First-principles data

With HSE, we obtain for a (001) slab of Ba₂TaN₃ (space group C2/c) (19.7 Å thick film) an electron affinity of 1.26 eV.
Calculations on a sheet of Ca₂CdI₆ (space group C2/m) (1 ML) with rVV10 yield an electron affinity of 4.03 eV.
Calculations on a (001) slab of α-PbCl2-type manganese(II) fluoride (13.7 Å thick film) with GGA-PBEsol (remark: not the ground state) yield an electron affinity of 3.87 eV.
Calculations on the (110) surface of Ba4SbS2 (space group Cmcm) (8.9 Å film) with BEEF-vdW yield an electron affinity of 2.38 eV.
Calculations on a sheet of HfSn₂S₃Se₃ (space group R3) (1 ML) with HSEsol (remark: doubtful) yield an electron affinity of 5.49 eV.
Calculations on a (100) slab of Ba₄AsBr₅ (space group Immm) (9.7 Å thick film) with HSE yield an electron affinity of 1.82 eV.
Calculations on the (100) surface of Rb2PdN2O4Cl2 (space group Cmce) (7.6 Å film) with HISS yield an electron affinity of 2.60 eV.
With r²SCAN, we obtain for the (010) surface of Ca2CdSb2 (space group Cmc21) (8.6 Å film) an electron affinity of 2.59 eV.
Calculations on a sheet of PtSe₂Br₂ with TASK yield an electron affinity of 5.32 eV.
With r²SCAN, we obtain for a (010) slab of LiTlZnSe₂ (space group C2/m) (8.3 Å thick film) an electron affinity of 2.81 eV.
With r²SCAN+SOC, we obtain for the (110) surface of BaZrWN4 (space group P21/m) (8.0 Å film) (remark: doubtful: the cells may differ in a second way, such as a distortion that only some of them made, so their differences needn't come from the stated change) an electron affinity of 1.70 eV.
With r²SCAN, we obtain for a (100) slab of KGeNO (space group Pca2₁) (14.4 Å thick film) an electron affinity of 2.13 eV.